Simulation summary

| Formula | Symmetry | Case | Method | Remark | Defect formation energy [eV] |
|---|---|---|---|---|---|
| monoclinic Al2Sc3Zn9 | C2/m | neutral V_Al center, pure-element reservoirs, 28-atom supercell | PET-OMAD-S (machine-learned potential) | - | 1.4 |
| tetragonal Al3Co3NbTa | P4mm | neutral V_Al center (12-fold site), pure-element reservoirs, 32-atom supercell | HSE06 hybrid DFT | doubtful: it includes the strain energy of another functional's geometry | 2.4 |
| hexagonal AlGaZr6 | P-6m2 | neutral Ga_Zr center (site 1 of 2), pure-element reservoirs, 48-atom supercell | HSE06 hybrid DFT | doubtful: it includes the strain energy of another functional's geometry | -0.4 |
| Cd8SSeTe6 | Cm | neutral Cd vacancy (site 2 of 8), 32-atom cell, from the pure elements | DFT (PBEsol) | - | 2.7 |